Calculated properties

PBEsol on HSE06 geometries run on 4H-silicon carbide, rhenium dopant on a silicon site, 4H polytype, charge +2, spin 1/2, on the quasi-cubic site of Si, about C1 symmetry, nucleus: Si with 4 C at 1.86 to 1.92 Å, 3.15 Å from the atom with the most spin, mean of 2 alike (remark: the isotropic part lacks core polarization) finished: isotropic ²⁹Si hyperfine parameter A_iso = -25.6 MHz, axial spin-dipolar term b of the ²⁹Si A-tensor (A∥ = a_iso + 2b) = -2.69 MHz